First-principles data

At the r²SCAN+rVV10 on rescaled rev-vdW-DF2 geometries level, one H atom filling a single Ir vacancy 3.5 Å beneath the Si-terminated (011) facet of IrSi (cell axes b < a < c, H displaced to one side of the vacancy, counting the cost of forming it) (remark: the same calculation in rev-vdW-DF2 missed its lab check on pure metals) shows a substitutional formation energy of H on the Ir site relative to ½ H2(g) and bulk Ir of 1.64 eV.
At the HSE06-D3(BJ)//r²SCAN+rVV10 with a ωB97M-V cluster correction level, the reaction O-Si(SiCl3)Cl2* + iPrOH → O-Si(SiCl3)Cl(OiPr)* + HCl (co-reactant's ligand exchange; following O-H* + Si2Cl6 → O-Si(SiCl3)Cl2* + HCl; the grafted Si is bonded to one O of the surface; SiCl3 = trichlorosilyl) on OH-terminated α-cristobalite SiO2(101) with 4.9 OH nm⁻² as single silanols (1.63 nm² surface cell) (remark: r2SCAN+rVV10 missed its lab check on barriers; a higher saddle may lie on the way) shows an activation energy Ea measured from the adsorbed state of 0.62 eV, a ΔE‡ relative to separated reactants of -0.27 eV and an activation barrier for the reverse reaction, starting from the adsorbed products of 0.54 eV.
According to r²SCAN+rVV10, sphalerite-type Zn0.67Mg0.33O with Ti occupying 4.17% of the cation sublattice and compensating vacancies occupying 4.17% of it (σ = 0, single SQS configuration, Zn28Mg16Ti2O48) has a cell volume divided by the number of cation sites of 23.64 Å^3.
According to DFT (PBEsol), orthorhombic antipolar HfO2 (space group No. 61, Pbca) containing scandium on 6.25% of its cation sites and charge-balancing oxygen vacancies on 1.56% of its O sites (on a (001) polar-phase template at +1% epitaxial strain, in its own energetically favored orientation, one Hf30Sc2O63 quasirandom configuration) (remark: not checked against measurements) has a total energy relative to the ferroelectric orthorhombic (Pca2_1) film of -17.0 meV per formula unit.
According to PBEsol on HSE06 geometries, Hf on Si's site next to O on N's site in beta-Si3N4 in P63/m (charge 0, spin 1/2, on the N site with 3 Si at a mean 1.73 Å, about Cs symmetry, nucleus: Si with 4 N at 1.73 to 1.74 Å, 4.64 Å from the atom with the most spin) (remark: this charge is never the stable one; the isotropic part lacks core polarization) has a ²⁹Si isotropic hyperfine coupling constant of -51.5 MHz and a ²⁹Si anisotropic hyperfine parameter b (with A∥ = a + 2b) of -2.59 MHz.
At the HSE06-D3(BJ)//r²SCAN+rVV10 level, the etch step *InCl + HCl(g) → *InCl-Cl + H (on 1 P), where Cl is shared with In (HCl splitting its H-Cl bond; once the site has reacted with 1 HCl) on bare InP(110) surface (surface unit cell of 1.47 nm²) (remark: not checked against measurements; a higher saddle may lie on the way; the saddle covers only a later part of the step) shows a barrier height measured from the initial state of the reaction path of 0.91 eV and an energy of the transition state relative to the isolated reactants of -0.65 eV.
At the harmonic transition-state theory on RPBE//rev-vdW-DF2 level, the surface step Ir(acac)3* → Ir(CH3C(O)CC(CH3)O)(acac)2* + H* on a slab of Ir(111) carrying 3.7 preadsorbed CO per nm² (1.61 nm² cell, acac: acetylacetonate) (remark: may be too fast, as any rise to the separated fragments isn't counted; the reactant is unbound in this method, so this means little) shows a log₁₀ of the forward rate constant kf (s⁻¹) at 200 °C of 7.5, a log₁₀ of the forward rate constant kf (s⁻¹) at 300 °C of 8.5 and a log₁₀ of the forward rate constant kf (s⁻¹) at 400 °C of 9.3.
At the r2SCAN meta-GGA level, a Zn atom (bonded to 4 O; 3.57 Å from the defect) at an O vacancy with one H 2.2 Å away (charge -1; as H on metal; the missing O was bonded to 2 Ga and 2 Zn; the metals nearest to the vacant site are Ga at 1.4 Å, Ga at 1.6 Å, Zn at 2.1 Å, Zn at 2.6 Å and Zn at 2.7 Å) in amorphous gallium-zinc oxide (1:1 Ga:Zn) (remark: not checked against measurements; a learned potential made the glass; metals trap two of the electrons; without the cell's charged background, about 0.2 eV higher per unit of positive charge; with the core hole its sign may differ) shows a Zn 1s XPS binding energy shift (initial-state approximation) referenced to the mean of all Zn sites in the defect-free film of -0.63 eV and an initial-state ΔBE(Zn 1s) vs. the same atom without the defect of 0.51 eV.
At the r²SCAN+rVV10 with HSE06 band edges level, Sb on Bi's site in rhombohedral Bi2Se3 in R-3m (remark: this method missed its lab check) shows an only stable charge state of 0.00 e.
According to r2SCAN meta-GGA, an O atom (bonded to 2 In and 1 Ga; 3.52 Å from the defect) at interstitial H (charge -1; as H on metal; nearest metals Ga at 1.6 Å, Zn at 2.6 Å, Ga at 2.8 Å, Zn at 2.9 Å and In at 3.0 Å) in amorphous phase of In-Ga-Zn-O with 1:2:1 cation stoichiometry (remark: not checked against measurements; a learned potential made the glass; usually not the lowest form at this charge; includes a lasting rearrangement of the glass; without the cell's charged background, about 0.2 eV higher per unit of positive charge; with the core hole its sign may differ) has an O 1s XPS binding energy shift (initial-state approximation) referenced to the mean of all O sites in the defect-free film of -0.23 eV and an initial-state ΔBE(O 1s) vs. the same atom without the defect of 0.05 eV.
At the r²SCAN+rVV10 level, Hf adatom at a close-packed Mo(110) step (remark: the program warned about an electronic state; the slab's magnetism may be an artefact) shows an energy at the lower step edge relative to the terrace of -1.068 eV.
According to HSE06 hybrid DFT, an Au-for-Ga substitution in gallium nitride (GaN) (charge 0, spin 1, about Cs symmetry, nucleus: Ga with 4 N at 1.94 to 1.95 Å, 3.23 Å from the atom with the most spin) (remark: the ground state is unsure; the isotropic part lacks core polarization) has an isotropic hyperfine parameter a(⁶⁹Ga) of -24.9 MHz and a Ga-69 dipolar hyperfine constant A_dip (A∥ = A_iso + 2A_dip) of 1.07 MHz.